First-principles data

| Compound | Symmetry | System | experimental value | Functional | Remark | Static dielectric constant κ |
|---|---|---|---|---|---|---|
| tetragonal HgRb2GeSe4 | I-42m, #121 | -1.5% biaxial strain in the (100) plane, other dimensions held | - | r²SCAN | - | 9 |
| rock-salt MgSe | - | +3.6% uniaxial strain along [001] | - | LDA | - | 22 |
| tetragonal Li2KSbSe4 | I-42m, #121 | - | - | r2SCAN+D3(BJ) | - | 8 |
| triclinic Sc2MgSeSTe2 | P1, #1 | on the lattice of MgIn2SeSTe2 | - | GGA-PBEsol | - | 9 |
| monoclinic NaK2H2F | Cm, #8 | - | - | GGA-PBEsol | - | 21 |
| orthorhombic HfSrO3 | Cmcm, #63 | - | HfSrO3 (Pnma): static permittivity = 19 (approximate value) | r²SCAN | - | 23 |
| tetragonal ZnCdMg2Se4 | I-42m, #121 | - | - | r²SCAN | - | 8 |
| tetragonal LiBSe2 | I-42d, #122 | at 3 GPa | - | r2SCAN+D3(BJ) | - | 8 |
| tetragonal Al2MgSe4 | I-42m, #121 | +1.5% biaxial strain in the (001) plane | - | r²SCAN | - | 8 |
| monoclinic Zn3Mg3GeO8 | C2/m, #12 | - | - | r2SCAN+D3(BJ)-ATM | - | 12 |
| tetragonal CuRb4KO2Se | P4/mmm, #123 | - | - | GGA-PBEsol | doubtful | 12 |
| Cs2Be2Br5Cl | Cm | - | - | r²SCAN | - | 5 |
| monoclinic SnPbMg2S4 | P2/m, #10 | - | - | GGA-PBEsol | doubtful | 50 |
| CsLiPdF6 | P312 | - | - | GGA-PBEsol | - | 6 |
| tetragonal TlLi2SbO4 | I-42m, #121 | on the lattice of Li2TlAsO4 | - | r2SCAN+D4 | - | 14 |
| tetragonal Cu2SrSiS4 | I-42m, #121 | - | - | r²SCAN | - | 10 |
| rhombohedral Sb2ScAlO6 | R3m, #160 | +0.75% shear strain between [1-100] and [0001] | - | GGA-PBEsol | - | 15 |
| rhombohedral TeSeO6 | R-3, #148 | -1.2% uniaxial strain along [0001] | - | r²SCAN | - | 17 |
| cubic LuSr2PO6 | Fm-3m, #225 | - | - | r²SCAN | - | 19 |
| LaInF6 | Fm-3m | +2% biaxial strain in the (001) plane | - | GGA-PBEsol | - | 7 |
| MgCd2Be2Te5 | I-4m2 | - | - | GGA-PBEsol | - | 10 |
| monoclinic AgSrO2 | C2/m, #12 | +2.4% uniaxial strain along [001] | - | r²SCAN | doubtful | 17 |
| orthorhombic PdRb2S2 | Immm, #71 | +0.5% uniaxial strain along [100] | - | GGA-PBEsol | - | 9 |
| orthorhombic Al5PAsSb3 | Imm2, #44 | at 3 GPa | - | GGA-PBEsol | doubtful | 12 |